Within DFT (r2SCAN), a neutral Sb vacancy in B4PAsSb2 (I-42m) (32-atom cell) is found to have an average outward displacement of the defect's nearest neighbors of 0.179 Å and a displacement d_max of the most displaced host atom of 0.180 Å.

A neutral strontium monovacancy (V(Sr)) in Rh4 Sb3 Sr2 Y1 (P-4m2, #115) (30-atom cell) was studied in DFT (r2SCAN), where its average outward displacement of the defect's nearest neighbors equals -0.020 Å and its displacement d_max of the most displaced host atom equals 0.245 Å.

Within DFT (r2SCAN), neutral antisite calcium on the gold sublattice (Ca(Au)) (5-fold site) in Au3 Ca2 Ga4 In1 (P-4m2, #115) (30-atom cell) is found to have an average outward displacement of the defect's nearest neighbors of 0.342 Å and a displacement d_max of the most displaced host atom of 0.442 Å.

Within DFT-PBEsol, neutral antisite nickel on the platinum sublattice (Ni(Pt)) in Cr1 Ni1 Pd1 Pt1 (F222, #22) (32-atom cell) is found to have an average outward displacement of the defect's nearest neighbors of -0.041 Å and a displacement d_max of the most displaced host atom of 0.049 Å.

A neutral mercury monovacancy (V(Hg)) (site 2 of 3) in Hg1 S1 Se1 Zn1 (Cm, #8) (48-atom cell) was studied in DFT (r2SCAN), where its average outward displacement of the defect's nearest neighbors equals -0.325 Å and its displacement d_max of the most displaced host atom equals 0.349 Å.

Within DFT (r2SCAN), a neutral Al vacancy in Nb2RhAl3 (P63/mmc) (36-atom cell) is found to have an average outward displacement of the defect's nearest neighbors of -0.038 Å and a displacement d_max of the most displaced host atom of 0.200 Å.

Neutral antisite gold on the yttrium sublattice (Au(Y)) in Au1 La1 Y1 Zn1 (P4mm, #99) (32-atom cell) was studied in DFT (r2SCAN), where its average outward displacement of the defect's nearest neighbors equals 0.064 Å and its displacement d_max of the most displaced host atom equals 0.710 Å.

Neutral antisite scandium on the indium sublattice (Sc(In)) (site 1 of 2) in Al1 In1 N3 Sc1 (P3m1, #156) (36-atom cell) was studied in DFT-PBEsol, where its average outward displacement of the defect's nearest neighbors equals -0.056 Å and its displacement d_max of the most displaced host atom equals 0.059 Å.

A neutral zinc monovacancy (V(Zn)) (site 3 of 3) in Al1 Au3 Ca2 Zn4 (P-4m2, #115) (30-atom cell) was studied in DFT (r2SCAN), where its average outward displacement of the defect's nearest neighbors equals -0.178 Å and its displacement d_max of the most displaced host atom equals 0.339 Å.

Within DFT (r2SCAN), a neutral O vacancy in K3WO3F3 (R3) (30-atom cell) is found to have an average outward displacement of the defect's nearest neighbors of 0.163 Å.

A neutral aluminum monovacancy (V(Al)) in Al4 Pd1 Si1 (I41/amd, #141) (48-atom cell) was studied in DFT (r2SCAN), where its average outward displacement of the defect's nearest neighbors equals -0.034 Å and its displacement d_max of the most displaced host atom equals 0.217 Å.

Within DFT (r2SCAN), a neutral copper monovacancy (V(Cu)) (next to 4 Cu and 4 Pt) in Ba2 Cu5 Pt5 (Pmmm, #47) (24-atom cell) is found to have an average outward displacement of the defect's nearest neighbors of 0.017 Å and a displacement d_max of the most displaced host atom of 0.065 Å.

Within DFT (r2SCAN), a neutral oxygen monovacancy (V(O)) (site 1 of 6) in Nb1 O5 Ta1 (C2, #5) (28-atom cell) is found to have an average outward displacement of the defect's nearest neighbors of -0.023 Å and a displacement d_max of the most displaced host atom of 0.067 Å.

A neutral S vacancy (6-fold site) in La6YS8 (I4/mmm) (30-atom cell) was studied in DFT (r2SCAN), where its average outward displacement of the defect's nearest neighbors equals 0.044 Å and its displacement d_max of the most displaced host atom equals 0.047 Å.

Within DFT (r2SCAN), a neutral silver monovacancy (V(Ag)) (site 2 of 3) in Ag6 Al6 La1 (C2/m, #12) (26-atom cell) is found to have an average outward displacement of the defect's nearest neighbors of -0.024 Å and a displacement d_max of the most displaced host atom of 0.057 Å.

A neutral niobium monovacancy (V(Nb)) (site 3 of 5) in Fe1 Nb14 Pt1 (P4/mmm, #123) (32-atom cell) was studied in DFT (r2SCAN), where its average outward displacement of the defect's nearest neighbors equals -0.092 Å and its displacement d_max of the most displaced host atom equals 0.095 Å.

Within r²SCAN+D3(BJ), a neutral gallium monovacancy (V(Ga)) in Ga1 Ge1 Se1 (R-3m, #166) (24-atom cell) is found to have an average outward displacement of the defect's nearest neighbors of -0.244 Å and a displacement d_max of the most displaced host atom of 1.240 Å.

A neutral Ga vacancy (next to 1 N) in Ga5AlN3P3 (Cm) (36-atom cell) was studied in DFT (r2SCAN) (remark: doubtful: the result may have an error that comes from the set-up or the analysis), where its average outward displacement of the defect's nearest neighbors equals 0.309 Å.

Within DFT (r2SCAN), neutral antisite titanium on the palladium sublattice (Ti(Pd)) (site 3 of 5) in Pd14 Sn1 Ti1 (P4/mmm, #123) (32-atom cell) is found to have an average outward displacement of the defect's nearest neighbors of -0.035 Å and a displacement d_max of the most displaced host atom of 0.058 Å.

Within DFT (r2SCAN), neutral antisite sodium on the zirconium sublattice (Na(Zr)) in Cu1 F11 Na1 Zr2 (P-1, #2) (30-atom cell) is found to have an average outward displacement of the defect's nearest neighbors of 0.203 Å and a displacement d_max of the most displaced host atom of 0.816 Å.

A neutral silver monovacancy (V(Ag)) in Ag1 Au5 (P4/mmm, #123) (24-atom cell) was studied in DFT (r2SCAN), where its average outward displacement of the defect's nearest neighbors equals -0.032 Å and its displacement d_max of the most displaced host atom equals 0.049 Å.

A neutral aluminum monovacancy (V(Al)) (site 1 of 3) in Al4 Ba2 Ge1 Si3 (P-4m2, #115) (30-atom cell) was studied in DFT (r2SCAN), where its average outward displacement of the defect's nearest neighbors equals 0.150 Å and its displacement d_max of the most displaced host atom equals 0.158 Å.

A neutral Cu vacancy in Cu2Al5 (R-3m) (49-atom cell) was studied in DFT (r2SCAN), where its average outward displacement of the defect's nearest neighbors equals -0.002 Å and its displacement d_max of the most displaced host atom equals 0.051 Å.

Neutral antisite antimony on the arsenic sublattice (Sb(As)) in As2 In7 Sb5 (C2/m, #12) (42-atom cell) was studied in DFT (r2SCAN), where its average outward displacement of the defect's nearest neighbors equals 0.137 Å and its displacement d_max of the most displaced host atom equals 0.149 Å.